Simulation summary

compound & case & theory & remark & new aluminum–chlorine bond length in the product [Å] \\
\hline
AlN(0001), with NH2 on three in four of the top Al atoms and NH3 on the rest & etch step *Al + *NH2 + HCl(g) + H2O(g) → *Al-Cl + H2O(g) + NH3(g) (HCl turning NH2 into NH3, with H2O as the proton's relay), 1.00 nm² cell & r2SCAN+rVV10 & the polar slab has an unscreened field & 2.24 \\